DFT results

individual Nb adatom at the Ir(111) B-step with triangular microfacets; GGA-PBEsol (remark: the same calculation in r2SCAN+rVV10 missed its lab check on metal adatoms); E_ads(step foot) relative to the gas-phase atom (negative = exothermic) -8.861 eV
Zr monomer at a close-packed step on Au(100); GGA-PBEsol (remark: the same calculation in r2SCAN+rVV10 missed its lab check on metal adatoms; the adatom is metastable, as it's lower once it enters or rearranges the surface); E_ads(step foot) relative to the gas-phase atom (negative = exothermic) -6.807 eV
a single Pt adatom at a close-packed step of Ta(110); RPBE (remark: the same calculation in r2SCAN+rVV10 missed its lab check on metal adatoms); E_ads(step foot) relative to the gas-phase atom (negative = exothermic) -6.788 eV
Ta monomer at an A step (square microfacet) on Pt(111); RPBE (remark: the same calculation in r2SCAN+rVV10 missed its lab check on metal adatoms; the adatom is metastable, as it's lower once it enters or rearranges the surface); E_ads(step foot) relative to the gas-phase atom (negative = exothermic) -8.811 eV
Ag monomer at a close-packed step on Al(100); GGA-PBEsol (remark: the same calculation in r2SCAN+rVV10 missed its lab check on metal adatoms); E_ads(step foot) relative to the gas-phase atom (negative = exothermic) -3.177 eV
Zn monomer at an A step (square microfacet) on Rh(111); GGA-PBEsol (remark: the same calculation in r2SCAN+rVV10 missed its lab check on metal adatoms); E_ads(step foot) relative to the gas-phase atom (negative = exothermic) -2.916 eV